First-principles data

rhombohedral Bi2Ge3Te6 (No. 160), relaxed using the r2SCAN functional by PBEsol + Boltzmann transport with a constant relaxation time (remark: the same calculation in r2SCAN missed its lab check on Hall coefficients for a constant mean free path; without dispersion, so weakly bound layers or chains may lie too far apart; it has a gap, or nearly one, in some functional, so may be no metal; a component's sign depends on the scattering that is assumed) -> ordinary weak-field Hall coefficient at 295 K (negative if electron-like) (field along a) -212 ×10⁻¹⁰ m³/C, ordinary weak-field Hall coefficient at 295 K (negative if electron-like) (field along c) 1.30 ×10⁻¹⁰ m³/C, ordinary weak-field Hall coefficient at 295 K (negative if electron-like) (averaged over directions) -141 ×10⁻¹⁰ m³/C
hexagonal YPt2In (No. 194), relaxed using the r2SCAN functional by r2SCAN + Boltzmann transport with a constant mean free path (remark: this method missed its lab check; the mean Hall coefficient's sign depends on the scattering that is assumed) -> ordinary weak-field Hall coefficient at 295 K (negative if electron-like) (field along a) -2.04 ×10⁻¹⁰ m³/C, ordinary weak-field Hall coefficient at 295 K (negative if electron-like) (field along c) -0.652 ×10⁻¹⁰ m³/C, ordinary weak-field Hall coefficient at 295 K (negative if electron-like) (averaged over directions) -1.58 ×10⁻¹⁰ m³/C
YAl2Ge2 (P-3m1), r2SCAN structure by r2SCAN + SOC + Boltzmann transport with a constant relaxation time (remark: the same calculation in r2SCAN missed its lab check on Hall coefficients for a constant mean free path; so anisotropic that a polycrystal's value can lie far from the mean) -> ordinary weak-field Hall coefficient at 295 K (negative if electron-like) (field along a) -3.86 ×10⁻¹⁰ m³/C, ordinary weak-field Hall coefficient at 295 K (negative if electron-like) (field along c) -1.53 ×10⁻¹⁰ m³/C, ordinary weak-field Hall coefficient at 295 K (negative if electron-like) (averaged over directions) -3.08 ×10⁻¹⁰ m³/C
γ-MoC (No. 187) by r2SCAN + Boltzmann transport with electron-phonon scattering (remark: this method missed its lab check on Hall coefficients for a constant mean free path) -> ordinary weak-field Hall coefficient at 295 K (negative if electron-like) (field along a) 5.81 ×10⁻¹⁰ m³/C, ordinary weak-field Hall coefficient at 295 K (negative if electron-like) (field along c) 8.89 ×10⁻¹⁰ m³/C, ordinary weak-field Hall coefficient at 295 K (negative if electron-like) (averaged over directions) 6.83 ×10⁻¹⁰ m³/C, phonon-limited Hall mobility at 295 K (from the means over directions) 83 cm²/(V s)
orthorhombic Y3Cu4Ge4 (No. 71), structure optimized with r2SCAN, axes chosen so that c > b > a by r2SCAN + Boltzmann transport with a constant mean free path (remark: this method missed its lab check; so anisotropic that a polycrystal's value can lie far from the mean) -> ordinary weak-field Hall coefficient at 295 K (negative if electron-like) (field along a) 5.64 ×10⁻¹⁰ m³/C, ordinary weak-field Hall coefficient at 295 K (negative if electron-like) (field along b) 7.95 ×10⁻¹⁰ m³/C, ordinary weak-field Hall coefficient at 295 K (negative if electron-like) (field along c) 12.2 ×10⁻¹⁰ m³/C, ordinary weak-field Hall coefficient at 295 K (negative if electron-like) (averaged over directions) 8.59 ×10⁻¹⁰ m³/C
rocksalt LuS, relaxed using the r2SCAN functional by LAK + Boltzmann transport with a constant mean free path (remark: the same calculation in r2SCAN missed its lab check) -> ordinary weak-field Hall coefficient at 295 K (negative if electron-like) -1.91 ×10⁻¹⁰ m³/C
orthorhombic YAu (No. 63), r²SCAN geometry, a < c < b setting by r2SCAN + Boltzmann transport with a constant mean free path (remark: this method missed its lab check; the mean Hall coefficient's sign depends on the scattering that is assumed; the bands' parts of the mean Hall coefficient nearly cancel, so unequal scattering could change even its sign) -> ordinary weak-field Hall coefficient at 295 K (negative if electron-like) (field along a) -2.47 ×10⁻¹⁰ m³/C, ordinary weak-field Hall coefficient at 295 K (negative if electron-like) (field along b) 0.161 ×10⁻¹⁰ m³/C, ordinary weak-field Hall coefficient at 295 K (negative if electron-like) (field along c) 1.74 ×10⁻¹⁰ m³/C, ordinary weak-field Hall coefficient at 295 K (negative if electron-like) (averaged over directions) -0.190 ×10⁻¹⁰ m³/C
B19 WIr (No. 51), r2SCAN-optimized geometry with lattice parameters b < a < c by LAK + Boltzmann transport with a constant relaxation time (remark: the same calculation in r2SCAN missed its lab check on Hall coefficients for a constant mean free path) -> ordinary weak-field Hall coefficient at 295 K (negative if electron-like) (field along a) 2.19 ×10⁻¹⁰ m³/C, ordinary weak-field Hall coefficient at 295 K (negative if electron-like) (field along b) 2.63 ×10⁻¹⁰ m³/C, ordinary weak-field Hall coefficient at 295 K (negative if electron-like) (field along c) 1.07 ×10⁻¹⁰ m³/C, ordinary weak-field Hall coefficient at 295 K (negative if electron-like) (averaged over directions) 1.96 ×10⁻¹⁰ m³/C
CrB-type MoB, r2SCAN-relaxed structure, c < a < b by r2SCAN + SOC + Boltzmann transport with a constant relaxation time (remark: the same calculation in r2SCAN missed its lab check on Hall coefficients for a constant mean free path) -> ordinary weak-field Hall coefficient at 295 K (negative if electron-like) (field along a) -0.815 ×10⁻¹⁰ m³/C, ordinary weak-field Hall coefficient at 295 K (negative if electron-like) (field along b) -0.834 ×10⁻¹⁰ m³/C, ordinary weak-field Hall coefficient at 295 K (negative if electron-like) (field along c) -1.96 ×10⁻¹⁰ m³/C, ordinary weak-field Hall coefficient at 295 K (negative if electron-like) (averaged over directions) -1.20 ×10⁻¹⁰ m³/C
orthorhombic Pd3Te2 (No. 63), r²SCAN geometry, a < c < b setting by r2SCAN + Boltzmann transport with a constant relaxation time (remark: this method missed its lab check on Hall coefficients for a constant mean free path; a component's sign depends on the scattering that is assumed; so anisotropic that a polycrystal's value can lie far from the mean) -> ordinary weak-field Hall coefficient at 295 K (negative if electron-like) (field along a) 1.28 ×10⁻¹⁰ m³/C, ordinary weak-field Hall coefficient at 295 K (negative if electron-like) (field along b) -0.197 ×10⁻¹⁰ m³/C, ordinary weak-field Hall coefficient at 295 K (negative if electron-like) (field along c) 1.51 ×10⁻¹⁰ m³/C, ordinary weak-field Hall coefficient at 295 K (negative if electron-like) (averaged over directions) 0.865 ×10⁻¹⁰ m³/C
hexagonal HfB2 by PBEsol + Boltzmann transport with electron-phonon scattering (remark: the same calculation in r2SCAN missed its lab check on Hall coefficients for a constant mean free path) -> ordinary weak-field Hall coefficient at 295 K (negative if electron-like) (field along a) -21.6 ×10⁻¹⁰ m³/C, ordinary weak-field Hall coefficient at 295 K (negative if electron-like) (field along c) -12.1 ×10⁻¹⁰ m³/C, ordinary weak-field Hall coefficient at 295 K (negative if electron-like) (averaged over directions) -18.4 ×10⁻¹⁰ m³/C, phonon-limited Hall mobility at 295 K (from the means over directions) 400 cm²/(V s)
orthorhombic LuPt2Si (No. 62), structure relaxed with r2SCAN, axes chosen so that a > b > c by r2SCAN + SOC + Boltzmann transport with a constant mean free path (remark: the same calculation in r2SCAN missed its lab check) -> ordinary weak-field Hall coefficient at 295 K (negative if electron-like) (field along a) -0.914 ×10⁻¹⁰ m³/C, ordinary weak-field Hall coefficient at 295 K (negative if electron-like) (field along b) -7.76 ×10⁻¹⁰ m³/C, ordinary weak-field Hall coefficient at 295 K (negative if electron-like) (field along c) -2.66 ×10⁻¹⁰ m³/C, ordinary weak-field Hall coefficient at 295 K (negative if electron-like) (averaged over directions) -3.78 ×10⁻¹⁰ m³/C
Sc4Rh7Ge6 (Im-3m), r2SCAN structure by PBEsol + Boltzmann transport with a constant relaxation time (remark: the same calculation in r2SCAN missed its lab check on Hall coefficients for a constant mean free path) -> ordinary weak-field Hall coefficient at 295 K (negative if electron-like) 1.32 ×10⁻¹⁰ m³/C
B2 YCd (No. 221) by PBEsol + Boltzmann transport with electron-phonon scattering (remark: the same calculation in r2SCAN missed its lab check on Hall coefficients for a constant mean free path) -> ordinary weak-field Hall coefficient at 295 K (negative if electron-like) 1.79 ×10⁻¹⁰ m³/C, phonon-limited Hall mobility at 295 K 4.4 cm²/(V s)
hcp Os by r2SCAN + Boltzmann transport with electron-phonon scattering (remark: this method missed its lab check on Hall coefficients for a constant mean free path) -> ordinary weak-field Hall coefficient at 295 K (negative if electron-like) (field along a) 1.25 ×10⁻¹⁰ m³/C, ordinary weak-field Hall coefficient at 295 K (negative if electron-like) (field along c) 0.893 ×10⁻¹⁰ m³/C, ordinary weak-field Hall coefficient at 295 K (negative if electron-like) (averaged over directions) 1.13 ×10⁻¹⁰ m³/C, phonon-limited Hall mobility at 295 K (from the means over directions) 16 cm²/(V s)
La2Ni2In (P4/mbm), r2SCAN structure by HSE06 + Boltzmann transport with a constant mean free path (remark: the same calculation in r2SCAN missed its lab check; the mean Hall coefficient's sign depends on the scattering that is assumed) -> ordinary weak-field Hall coefficient at 295 K (negative if electron-like) (field along a) 2.43 ×10⁻¹⁰ m³/C, ordinary weak-field Hall coefficient at 295 K (negative if electron-like) (field along c) 2.03 ×10⁻¹⁰ m³/C, ordinary weak-field Hall coefficient at 295 K (negative if electron-like) (averaged over directions) 2.29 ×10⁻¹⁰ m³/C
shandite-type Pd3Pb2Se2, relaxed using the r2SCAN functional by PBEsol + Boltzmann transport with a constant relaxation time (remark: the same calculation in r2SCAN missed its lab check on Hall coefficients for a constant mean free path; the mean Hall coefficient's sign depends on the scattering that is assumed) -> ordinary weak-field Hall coefficient at 295 K (negative if electron-like) (field along a) -19.7 ×10⁻¹⁰ m³/C, ordinary weak-field Hall coefficient at 295 K (negative if electron-like) (field along c) -3.06 ×10⁻¹⁰ m³/C, ordinary weak-field Hall coefficient at 295 K (negative if electron-like) (averaged over directions) -14.1 ×10⁻¹⁰ m³/C
MgCu2-type SrAl2 (No. 227), relaxed using the r2SCAN functional by r2SCAN + SOC + Boltzmann transport with a constant relaxation time (remark: the same calculation in r2SCAN missed its lab check on Hall coefficients for a constant mean free path) -> ordinary weak-field Hall coefficient at 295 K (negative if electron-like) 2.38 ×10⁻¹⁰ m³/C
A15 Nb3Te, relaxed using the r2SCAN functional by HSE06 + Boltzmann transport with a constant mean free path (remark: the same calculation in r2SCAN missed its lab check) -> ordinary weak-field Hall coefficient at 295 K (negative if electron-like) -3.17 ×10⁻¹⁰ m³/C
tetragonal Sc2Ni2Sn (No. 127), relaxed using the r2SCAN functional by r2SCAN + Boltzmann transport with a constant relaxation time (remark: this method missed its lab check on Hall coefficients for a constant mean free path; the mean Hall coefficient's sign depends on the scattering that is assumed; so anisotropic that a polycrystal's value can lie far from the mean) -> ordinary weak-field Hall coefficient at 295 K (negative if electron-like) (field along a) 1.79 ×10⁻¹⁰ m³/C, ordinary weak-field Hall coefficient at 295 K (negative if electron-like) (field along c) -2.39 ×10⁻¹⁰ m³/C, ordinary weak-field Hall coefficient at 295 K (negative if electron-like) (averaged over directions) 0.396 ×10⁻¹⁰ m³/C
orthorhombic NaPd3Si2 (No. 44), r2SCAN-relaxed structure, c < a < b by r2SCAN + SOC + Boltzmann transport with a constant relaxation time (remark: the same calculation in r2SCAN missed its lab check on Hall coefficients for a constant mean free path) -> ordinary weak-field Hall coefficient at 295 K (negative if electron-like) (field along a) 0.054 ×10⁻¹⁰ m³/C, ordinary weak-field Hall coefficient at 295 K (negative if electron-like) (field along b) -11.7 ×10⁻¹⁰ m³/C, ordinary weak-field Hall coefficient at 295 K (negative if electron-like) (field along c) -8.66 ×10⁻¹⁰ m³/C, ordinary weak-field Hall coefficient at 295 K (negative if electron-like) (averaged over directions) -6.78 ×10⁻¹⁰ m³/C
trigonal RhGe4 (No. 152), relaxed using the r2SCAN functional by PBEsol + Boltzmann transport with a constant relaxation time (remark: the same calculation in r2SCAN missed its lab check on Hall coefficients for a constant mean free path; so anisotropic that a polycrystal's value can lie far from the mean) -> ordinary weak-field Hall coefficient at 295 K (negative if electron-like) (field along a) 11.4 ×10⁻¹⁰ m³/C, ordinary weak-field Hall coefficient at 295 K (negative if electron-like) (field along c) 22.7 ×10⁻¹⁰ m³/C, ordinary weak-field Hall coefficient at 295 K (negative if electron-like) (averaged over directions) 15.1 ×10⁻¹⁰ m³/C
TiN, relaxed using the r2SCAN functional by r2SCAN + Boltzmann transport with a constant relaxation time (remark: this method missed its lab check on Hall coefficients for a constant mean free path) -> ordinary weak-field Hall coefficient at 295 K (negative if electron-like) -0.942 ×10⁻¹⁰ m³/C
CaCu5-type LaCu5, relaxed using the r2SCAN functional by r2SCAN + SOC + Boltzmann transport with a constant relaxation time (remark: the same calculation in r2SCAN missed its lab check on Hall coefficients for a constant mean free path; a component's sign depends on the scattering that is assumed; so anisotropic that a polycrystal's value can lie far from the mean) -> ordinary weak-field Hall coefficient at 295 K (negative if electron-like) (field along a) 0.506 ×10⁻¹⁰ m³/C, ordinary weak-field Hall coefficient at 295 K (negative if electron-like) (field along c) -10.5 ×10⁻¹⁰ m³/C, ordinary weak-field Hall coefficient at 295 K (negative if electron-like) (averaged over directions) -3.15 ×10⁻¹⁰ m³/C